First-principles data

| Compound | System | Method | Remark | Result |
|---|---|---|---|---|
| clean (001)-oriented slab of monoclinic WO3 | etch step HF(g) → F (on 1 W) + H (on 1 O) (HF splitting its H-F bond, starting over W and O), A = 1.08 nm² per surface cell | r2SCAN+rVV10 | - | zero-point correction to the activation barrier (from the adsorbed state) -0.08 eV; zero-point correction to the transition-state energy (relative to the separated reactants) 0.00 eV; zero-point correction to the adsorption energy before reaction 0.08 eV; zero-point correction to the reaction energy (from the separated reactants to the product) 0.13 eV |
| Si(100)-2×1 fully terminated by H–Si–Si–H dimers | reaction Si-H* + GaEt3 → Si-GaEt2* + C2H6 (ligand exchange on a hydrogen-ended surface), lateral cell size 1.18 nm² | r2SCAN+rVV10 | - | zero-point correction to the activation barrier (from the adsorbed state) -0.02 eV; zero-point correction to the transition-state energy (relative to the separated reactants) -0.01 eV; zero-point correction to the adsorption energy before reaction 0.01 eV; zero-point correction to the reaction energy (from the separated reactants to the separated products) 0.09 eV |
| m-ZrO2(001) surface hydroxylated with 7.5 bridge-bonded OH per nm² | reaction O-H* + AlEt3 → O-AlEt2* + C2H6 (first ligand exchange), lateral cell area of 1.07 nm² | r2SCAN+rVV10 | - | zero-point correction to the activation barrier (from the adsorbed state) -0.08 eV; zero-point correction to the transition-state energy (relative to the separated reactants) -0.05 eV; zero-point correction to the adsorption energy before reaction 0.04 eV; zero-point correction to the reaction energy (from the separated reactants to the separated products) 0.04 eV |
| H-terminated Si0.5Ge0.5(001)-(2×1) apart from the reaction site, pseudomorphically strained to Si (−2.0%) | reaction Si2H6(g) → SiH3* + SiH3* (dissociative adsorption) at the two atoms of one dimer (bare Ge and bare Ge), lateral cell area of 2.36 nm² | r2SCAN+rVV10 | one random arrangement of the alloy | zero-point correction to the activation barrier (from the adsorbed state) 0.02 eV; zero-point correction to the transition-state energy (relative to the separated reactants) 0.04 eV; zero-point correction to the adsorption energy before reaction 0.02 eV; zero-point correction to the reaction energy (from the separated reactants to the product) 0.04 eV |